[r2SCAN ΔSCF] amorphous In-Ga-Zn oxide (In:Ga:Zn = 1:1:4), O atom (neighbours Zn at 2.01 Å (which has 4 O), Zn at 2.02 Å (4 O), Zn at 2.05 Å (4 O), Zn at 2.07 Å (4 O); 1.93 Å from the defect) at an O vacancy (charge +2; the missing O was bonded to 4 Zn; nearest metals Zn at 2.0 Å, Zn at 2.1 Å, Zn at 2.2 Å, Zn at 2.8 Å and Zn at 3.3 Å) (remark: not checked against measurements; a learned potential made the glass; without the cell's charged background, about 0.2 eV higher per unit of positive charge): O 1s binding energy relative to the average for oxygen in the defect-free film = -0.06 eV
[LAK ΔSCF on r2SCAN geometries] a-InGaZnO4 model prepared by cooling at 270 K/ps, O atom (neighbours Zn at 1.91 Å (which has 4 O), Ga at 1.97 Å (5 O), In at 2.10 Å (5 O); 3.74 Å from the defect) at an O vacancy holding one H (charge -1; as H on metal; the missing O was bonded to 2 In and 2 Ga; nearest metals Ga at 2.1 Å, In at 2.4 Å, Ga at 2.4 Å, In at 2.8 Å and In at 3.2 Å) (remark: not checked against measurements; a learned potential made the glass; it may ionize in a larger cell; metals trap two of the electrons, and in HSE06 such forms are almost never as stable as charge +1; includes a lasting rearrangement of the glass; without the cell's charged background, about 0.2 eV higher per unit of positive charge): O 1s binding energy relative to the average for oxygen in the defect-free film = -0.61 eV
[HSE06 ΔSCF on r2SCAN geometries] monoclinic HfO2 [P21/c], Mo on Hf's site, charge +2, atom: O with 1 Mo at 1.85 Å and 2 Hf at 2.21 to 2.28 Å, 1.8 Å from the defect (remark: such values missed their lab check): O 1s XPS chemical shift vs. the equivalent site in the defect-free crystal = 1.47 eV, O 1s core-level binding energy shift relative to the average over O sites in the perfect crystal = 1.21 eV
[LAK ΔSCF on r2SCAN geometries] amorphous In-Ga-Zn oxide (In:Ga:Zn = 3:1:1), O atom (neighbours Ga at 1.90 Å (which has 4 O), In at 2.22 Å (6 O), In at 2.32 Å (6 O)), defect-free, quenched sample 4 (remark: not checked against measurements; a learned potential made the glass): O 1s binding energy relative to the average for oxygen in the defect-free film = -0.44 eV
[r2SCAN ΔSCF on r2SCAN+rVV10 geometries] bare α-Al2O3 (0001) substrate, O atom (bonded to H and C; donating an H bond to O) of intact adsorbed CF3COOH, adsorbate coverage of 0.73 per nm² (remark: not checked against measurements; at best metastable, as a reacted form is lower; a bond of the surface opens): O 1s core-level shift with respect to the O atom bound to H and C in gaseous CF3COOH = -4.03 eV, initial-state part of the O 1s shift (relative to O bonded to H and C in gaseous CF3COOH) = -2.63 eV, final-state (screening) part of the O 1s shift (relative to O bonded to H and C in gaseous CF3COOH) = -1.40 eV
[r2SCAN ΔSCF on HSE06 geometries] (001)Ge/Al2O3 structure, O atom (bonded to 2 Al at 1.67 to 1.69 Å with an angle of 123°; 6.3 Å into the amorphous Al2O3 from the interface) in a stack (remark: atoms' shifts narrowly missed their lab check; one small model of the interface): E_B − ⟨E_B⟩ for O 1s (average taken inside the amorphous Al2O3) = -1.08 eV
[PBEsol ΔSCF on r2SCAN geometries] alpha-quartz SiO2 [P3221], Zr on Si's site next to interstitial O, charge -2, atom: O with 1 Si at 1.71 Å and 1 Zr at 1.96 Å, part of the defect (remark: such values missed their lab check): O 1s core-electron binding energy shift (ΔCEBE) relative to the pristine lattice = -4.57 eV
[r2SCAN ΔSCF on HSE06 geometries] a-SiO2/a-InGaZnO4 stack (model 2), O atom (bonded to 2 Ga at 1.86 to 1.96 Å and 1 Zn at 1.93 Å; 3.1 Å from the defect's centre; 3.4 Å into the amorphous InGaZnO4 from the interface) at an O vacancy with added 2 F (charge 0; 2.9 Å into the amorphous InGaZnO4 from the interface) in a stack (remark: atoms' shifts narrowly missed their lab check; one small model of the interface; includes a wider rearrangement of the stack): ΔBE(O 1s) vs. the interior mean of defect-free amorphous InGaZnO4 = 0.00 eV
[r2SCAN ΔSCF] amorphous mixed oxide of indium, gallium and zinc in the atomic proportions 2:2:1, O atom (neighbours Zn at 1.99 Å (which has 4 O), In at 2.12 Å (5 O), In at 2.21 Å (5 O), In at 2.25 Å (6 O)), defect-free quenched configuration #5 (remark: not checked against measurements; a learned potential made the glass): O 1s binding energy relative to the average for oxygen in the defect-free film = 0.01 eV
[r2SCAN ΔSCF] amorphous In-Ga oxide (In:Ga = 3:1), O atom (neighbours In at 2.08 Å (which has 5 O), In at 2.08 Å (5 O), In at 2.13 Å (6 O)), defect-free, quenched sample 2 (remark: not checked against measurements; a learned potential made the glass): O 1s binding energy relative to the average for oxygen in the defect-free film = 0.02 eV
[r2SCAN ΔSCF] amorphous oxide of In and Zn in the atomic ratio 5:1, O atom (of those within 4 Å) whose 1s level changes most at interstitial H (charge -1) (remark: not checked against measurements; a learned potential made the glass; without the cell's charged background, about 0.2 eV higher per unit of positive charge; some sites include a lasting rearrangement of the glass; most sites probably have a lower form): mean O 1s core-level binding-energy shift over 8 sites (relative to the O mean in the defect-free film) = -0.24 eV, minimum ΔE_B(O 1s) over 8 sites, referenced to the mean for O in the defect-free film = -0.63 eV, O 1s core-level binding energy shift relative to the O average in the defect-free film (maximum over 8 sites) = 0.15 eV, O 1s core-level shift (CLS) averaged over the 3 sites with 3 In as bonded neighbours and referenced to the mean O binding energy in the defect-free film = -0.47 eV, O 1s core-level binding energy shift relative to the O average in the defect-free film, averaged over the 3 sites bonded to 3 In and 1 Zn = -0.20 eV
[HSE06 ΔSCF] Si(001) with an overlayer of SiO2 (model 2), O atom (bonded to 2 Si at 1.66 to 1.69 Å with an angle of 137°; 1.7 Å from the defect's centre; 1.3 Å into the Si from the interface) at a Si dangling bond (backed by two O and one Si) (charge +1; at the interface) in a stack (remark: atoms' shifts narrowly missed their lab check; one small model of the interface; the defect has rebonded away from its first site): O 1s core-level shift relative to the same atom in the defect-free structure = 0.65 eV